Calculated properties

crystal	symmetry	case	method	computed band gap [eV]
C5Si3	Pm, #6	-	DFT-LDA	1.76
MgLaCuP2	P3m1	-2.4% biaxial strain in the (11-20) plane	r2SCAN meta-GGA	0.71
BeZnTe2	Pmn2_1, #31	+1.2% uniaxial strain parallel to [001]	DFT (PBEsol)	1.83
Na2HgSe2	I4/mmm, #139	under biaxial strain of -0.8% in the (001) plane	r2SCAN meta-GGA	1.42